Calculated properties

With PBEsol, we obtain for La2ScAlO6 (space group I4/m) (+1% uniaxial strain along [100]) a reciprocal of the direction-averaged inverse hole effective mass of 0.962 m_e, a total energy per atom referenced to zero strain of 0.803 meV atom⁻¹ and a uniaxial normal stress (compression negative) of 2.366 GPa.
Calculations on Na2GaAlO4 (space group C2/m, monoclinic) with RPBE (remark: doubtful) yield a reciprocal of the direction-averaged inverse hole effective mass of 1.528 m_e.
With rSCAN, we obtain for BST 50/50 (space group P4mm, tetragonal) (+1.5% equibiaxial strain in (001)) (remark: doubtful) a reciprocal of the direction-averaged inverse hole effective mass of 1.205 m_e.
With PBEsol, we obtain for cubic diamond (carbon) ((001) in-plane biaxial strain of -3%, no out-of-plane cell relaxation) a reciprocal of the direction-averaged inverse hole effective mass of 0.326 m_e, a total energy per atom referenced to zero strain of 41.12 meV atom⁻¹ and a half-trace of the in-plane stress tensor (compression negative) of -41.02 GPa. When unstrained C (diamond, Fd-3m) is measured, the hole mass is 0.75 m_e (298 K).
Calculations on SnHfS4 (space group P3m1) (on the lattice of SnPtS4) with GLLB-SC yield a reciprocal of the direction-averaged inverse hole effective mass of 0.566 m_e.
With PBEsol, we obtain for YAlO3 (space group Imma) a reciprocal of the direction-averaged inverse hole effective mass of 0.984 m_e, a modulus of rigidity (Hill average) of 104.2 GPa, a Hill-averaged Young's modulus of 266.4 GPa, a Poisson's ratio ν_H in the Hill approximation of 0.278 and a speed of sound (longitudinal, polycrystalline) of 7.925 km/s. In experiments on YAlO3 (perovskite structure, Pnma), the longitudinal speed of sound is 8.12 km/s (polycrystal).
Calculations on MgGe2ZrO5 (space group P3m1, trigonal) (+1.5% equibiaxial strain in (0001)) with rVV10 yield a reciprocal of the direction-averaged inverse hole effective mass of 4.441 m_e, a total energy per atom referenced to zero strain of 5.037 meV atom⁻¹ and a half-trace of the in-plane stress tensor (compression negative) of 3.434 GPa.
Calculations on LiMgHBr2 (space group P2/m, monoclinic) with PBEsol (remark: doubtful) yield a reciprocal of the direction-averaged inverse hole effective mass of 1.263 m_e.
With PBE, we obtain for titanium orthosilicate (space group I-4, tetragonal) (-0.5% equibiaxial strain in (110)) (remark: doubtful) a reciprocal of the direction-averaged inverse hole effective mass of 1.665 m_e.
Calculations on In5P4As (space group I-4, tetragonal) with PBE+D3 yield a reciprocal of the direction-averaged inverse hole effective mass of 0.075 m_e.
Calculations on aluminium trichloride (space group C2/m, monoclinic) ((001) in-plane biaxial strain of +2.4%, no out-of-plane cell relaxation) with LDA yield a reciprocal of the direction-averaged inverse hole effective mass of 1.614 m_e.
With rev-vdW-DF2, we obtain for PbO (space group Pmn21) (on the lattice of SnO) a reciprocal of the direction-averaged inverse hole effective mass of 2.456 m_e.